Simulation summary

SbSc4Te4 (#12) | r2SCAN | net magnetic moment μ 0.00 μB per atom
Hf5Na4O12 (#164) | r2SCAN | net magnetic moment μ 0.00 μB per atom
Sr3MoO6 (R-3) | HSE06 | net magnetic moment μ 0.00 μB per atom
Cr2Te4Ti (#12) | r²SCAN+rVV10 | net magnetic moment μ 1.14 μB per atom
HfMgPt2 (#225) | r2SCAN | net magnetic moment μ 0.00 μB per atom
ordered Cu3Ta0.5Nb0.5Te4 (#115) | r2SCAN | net magnetic moment μ 0.00 μB per atom
InLa2O2 (#139) | r2SCAN | net magnetic moment μ 0.00 μB per atom
Au7Ca3Ge2Sn2 (#44) | r2SCAN | net magnetic moment μ 0.00 μB per atom
Sm-type Li | rev-vdW-DF2 | net magnetic moment μ 0.00 μB per atom
AlH6LiMg (#150) | r²SCAN+rVV10 | net magnetic moment μ 0.00 μB per atom
HoZnAsO (R-3m) | r²SCAN+rVV10 (remark: 4f moments left out) | net magnetic moment μ 0.00 μB per atom
BaF11Y3 (#2) | r2SCAN | net magnetic moment μ 0.00 μB per atom
CHf3S3 (#11) | r2SCAN | net magnetic moment μ 0.00 μB per atom
Rb2Te2 (#55) | r²SCAN+rVV10 | net magnetic moment μ 0.00 μB per atom
AlGeTe (#166) | r²SCAN+rVV10 | net magnetic moment μ 0.00 μB per atom
C2Y3 (#12) | r2SCAN | net magnetic moment μ 0.20 μB per atom